First-principles data

Rh1 Si1 (Pnma, #62), nickel diffusion by exchange with a vacancy, substitutional on the Si site, paired with a Si vacancy, b < a < c setting by r²SCAN (remark: this method missed its lab check) -> activation energy for diffusion with a frozen-in vacancy concentration 0.36 eV
gas-phase abstraction Rh(EtCp)(cod) + OH → Rh(cyclo[C(CH2CH2)CHCHCHCH])(cod) + H2O, cod: 1,5-cyclooctadiene by PBE0-D3(BJ)//ωB97X-D3(BJ) (remark: the same calculation in ωB97M-V missed its lab check on transition metals' reaction enthalpies) -> enthalpy of reaction at 298 K -69.2 kJ mol⁻¹
hydroxylated α-Al2O3(0001), with 15.3 bridging OH per nm², band of the bend of CH bonded to two C and Ru (mixed with the C-C stretch of CH bonded to two C and Ru; wag of CH2 bonded to two C; the highest in wavenumber of 7 such; 2 modes per cell) at the reacting site after the step Ru(chd)(CO)3 → Ru(chd)(CO)2* + CO (chd = 1,3-cyclohexadiene), 1.4 nm² cell by r²SCAN+rVV10 (remark: the product may have lower forms) -> fraction of the band's vibrational character from the assigned motion 48 %
single cobalt adatom on Al(111) whose surface layer is a quarter Zr by RPBE (remark: the same calculation in r2SCAN+rVV10 missed its lab check on metal adatoms; the adatom is metastable, as it's lower once it enters or rearranges the surface; functionals disagree on its spin; the added element's arrangement is assumed) -> ΔE_ads from the free atom (negative = exothermic) -3.046 eV
intergranular diffusion of Pd along the Σ5 (310)[001] symmetrical tilt boundary in fcc Rh by RPBE (remark: the same calculation in r2SCAN missed its lab check) -> E_m of the substitutional Pd–Rh vacancy pair along [001] 1.07 eV, E_m of the substitutional Pd–Rh vacancy pair along [1-30] 1.06 eV
zinc blende GaN co-doped with 16.7% Be and 16.7% Ge on the cation sites, stress-free, Ga32Be8Ge8N48 SQS supercell, one configuration by HSE06 on r²SCAN+rVV10 geometries (remark: this method missed its lab check) -> theoretical energy gap (counting any defect levels) 3.33 eV
N at the Σ5 (210)[001] symmetric tilt boundary in body-centred cubic W, solute in interstitial positions, 1.11 per nm² of boundary area by r²SCAN + Landauer transport (remark: this method missed its lab check on pure metals' clean boundaries; the functionals differ widely on the added resistance; may not be converged) -> ΔRA relative to the clean boundary -0.030 fΩ m², RA 1.39 fΩ m², average electron reflection coefficient 54.2 %, ballistic Landauer conductance per unit area 0.3901 ×10¹⁵ S/m²
O vacancy near the interface of amorphous HfO2 on one-layer WSe2, within a-HfO2, 5.2 Å beyond interface 1, first shell of 4 Hf by HSE06+D3(BJ) (remark: one site in one model; a nearby site is lower; a lower state of another sort isn't counted; a lower structure may be missing; this method missed its lab check) -> defect level (+2/0) above the valence band edge of monolayer WSe2 1.24 eV, E_CBM(monolayer WSe2) − ε(+2/0) 0.50 eV, E(+2/0) − E_V, with E_V of amorphous HfO2 3.59 eV, E_c − E(+2/0), amorphous HfO2 1.97 eV
CH3CO(a) → CH2CO(a) + H(a) on the Pt(111) facet by RPBE//rev-vdW-DF2 (remark: not checked against measurements) -> energy change of the surface reaction, each species adsorbed on its own 0.08 eV
gas-phase formation of Sc(C2H5)2Br and Zn(C2H5)Br from Sc(C2H5)Br2 and Zn(C2H5)2 via ligand exchange by ωB97M-V//ωB97X-D3(BJ) (remark: not checked against measurements) -> enthalpy of reaction at 298 K 46.9 kJ mol⁻¹, ΔG_r at 1 bar and 100 °C 48.7 kJ mol⁻¹, ΔG_r at 1 bar and 200 °C 49.1 kJ mol⁻¹, ΔG_r at 1 bar and 300 °C 49.5 kJ mol⁻¹, ΔG_r at 1 bar and 400 °C 49.9 kJ mol⁻¹
amorphous indium-gallium oxide (1:1 In:Ga), In atom (bonded to 5 O; 3.86 Å from the defect) at interstitial H (charge -1; as H on metal; nearest metals Ga at 1.7 Å, In at 1.8 Å, Ga at 2.7 Å, In at 3.1 Å and Ga at 3.3 Å) by r²SCAN (remark: not checked against measurements; a learned potential made the glass; usually not the lowest form at this charge; includes a lasting rearrangement of the glass; without the cell's charged background, about 0.2 eV higher per unit of positive charge; with the core hole its sign may differ) -> In 1s binding energy shift without final-state effects, relative to the In average in the defect-free film -0.16 eV, initial-state indium 1s core-electron binding energy minus that of the same atom without the defect 0.25 eV
BP (F-43m), in tension along [110], other stresses relaxed by RPBE (remark: the same calculation in r2SCAN missed its lab check; in r2SCAN an instability sets in before the peak) -> ideal tensile strength (first maximum of the true stress) 40.5 GPa